crystal; space group; method; remark; result
HfCu2SeS2; #12; HSE06+SOC; -; undoped carriers of each sign (900 K) 9.6e+15 per cm³
ordered BeSiAs1.5P0.5; #5; HSE06+SOC; -; undoped carriers of each sign (900 K) 4.6e+15 per cm³
Na5GaGe2; P21/m; r2SCAN+SOC; The undoped crystal's own electrons and holes change the coefficient by 10 μV/K or more up to 10¹⁹ per cm³ at 600 K and up to 10²⁰ at 900 K, and the second set's often at heavier doping and lower temperature too. Those values, of which some even have their sign reversed, hang on the gap, and on giving electrons and holes the same relaxation time. r2SCAN usually makes a gap too narrow. HSE06 gives these bands a gap of 0.38 eV; "undoped carriers of each sign (300 K) 3.5e+15 per cm³; undoped carriers of each sign (600 K) 7.2e+17 per cm³; undoped carriers of each sign (900 K) 7.6e+18 per cm³"
half-Heusler RhThSb; -; r2SCAN+SOC; The undoped crystal's own electrons and holes change the coefficient by 10 μV/K or more up to 10¹⁹ per cm³ at 900 K, and the second set's often at heavier doping and lower temperature too. Those values hang on the gap, and on giving electrons and holes the same relaxation time. HSE06 gives these bands a gap of 1.15 eV; "undoped carriers of each sign (600 K) 2.7e+16 per cm³; undoped carriers of each sign (900 K) 1.3e+18 per cm³"
SnP3; #166; r2SCAN+SOC; The undoped crystal's own electrons and holes change the coefficient by 10 μV/K or more up to 10²¹ per cm³ at 300 K, up to 10²¹ at 600 K and up to 10²¹ at 900 K, and the second set's often at heavier doping and lower temperature too. Those values hang on the overlap, and on giving electrons and holes the same relaxation time. r2SCAN can close a real gap. HSE06 gives these bands no gap; "undoped carriers of each sign (300 K) 2.7e+21 per cm³; undoped carriers of each sign (600 K) 2.7e+21 per cm³; undoped carriers of each sign (900 K) 2.7e+21 per cm³"
RhY2SbO7; #74; r2SCAN+SOC; -; undoped carriers of each sign (900 K) 4.6e+16 per cm³
Ca3GeO; Pnma; HSE06+SOC; -; "undoped carriers of each sign (300 K) 1.6e+13 per cm³; undoped carriers of each sign (600 K) 3.2e+16 per cm³; undoped carriers of each sign (900 K) 5.9e+17 per cm³"
defect chalcopyrite In2ZnTe4; -; r2SCAN+SOC; -; "undoped carriers of each sign (600 K) 3.4e+14 per cm³; undoped carriers of each sign (900 K) 3.9e+16 per cm³"